First-principles data

B2 rhodium aluminide; PBE (remark: doubtful: the average over energy may be far from the value at the Fermi level itself, and can even change the other way); electronic DOS in a window of about ±0.2 eV centered on the Fermi energy: 0.297 states/eV per atom
L1₁-ordered PtCu, -0.5% biaxial strain in the (0001) plane; r²SCAN (remark: doubtful); electronic DOS in a window of about ±0.2 eV centered on the Fermi energy: 0.382 states/eV per atom
cubic perovskite barium iridate; PBEsol; electronic DOS in a window of about ±0.2 eV centered on the Fermi energy: 0.808 states/eV per atom
hexagonal aluminum diboride in P6/mmm, no. 191, -1.5% biaxial strain in the (0001) plane; r²SCAN; electronic DOS in a window of about ±0.2 eV centered on the Fermi energy: 0.116 states/eV per atom; strain-induced change in total energy: 8.749 meV/atom; half-trace of the in-plane stress tensor (compression negative): -10.64 GPa
tetragonal ReMoO6 in P4/mmm, no. 123, -2% uniaxial strain along [100]; PBEsol; electronic DOS in a window of about ±0.2 eV centered on the Fermi energy: 0.154 states/eV per atom; uniaxial stress (tension positive): -13.73 GPa
trigonal zinc diselenide in P-3m1, no. 164; PBE+D3(BJ); electronic DOS in a window of about ±0.2 eV centered on the Fermi energy: 0.659 states/eV per atom; average Fermi velocity: 6.775 10⁵ m/s; energy difference ΔE vs. the pyrite-type (Pa-3) polymorph: 219.0 meV/atom
monoclinic NbSnS4 in P2/m, no. 10, at 4 GPa; PBE+D3(BJ); electronic DOS in a window of about ±0.2 eV centered on the Fermi energy: 0.414 states/eV per atom
cubic trinickel phosphide in Pm-3m, no. 221; LDA; electronic DOS in a window of about ±0.2 eV centered on the Fermi energy: 0.940 states/eV per atom; average Fermi velocity: 2.313 10⁵ m/s
orthorhombic ScTaO2 in Pnnm, no. 58, +1% biaxial strain in the (100) plane, other dimensions held; PBE; electronic DOS in a window of about ±0.2 eV centered on the Fermi energy: 0.304 states/eV per atom
MnFe3 in P-6m2; PBE; electronic DOS in a window of about ±0.2 eV centered on the Fermi energy: 1.146 states/eV per atom
hexagonal Y2NiCoO6 in P-6m2, no. 187; PBEsol (remark: not the ground state); electronic DOS in a window of about ±0.2 eV centered on the Fermi energy: 0.701 states/eV per atom; spin polarisation in the vicinity of the Fermi level: -69.35 %; largest atomic spin magnetic moment: 1.585 Bohr magnetons
MnFeCo3Ni3 in P-4m2, +3.6% biaxial strain in the (001) plane, other dimensions held; PBEsol; electronic DOS in a window of about ±0.2 eV centered on the Fermi energy: 1.145 states/eV per atom; largest atomic spin magnetic moment: 3.125 Bohr magnetons; half-trace of the in-plane stress tensor (compression negative): 12.54 GPa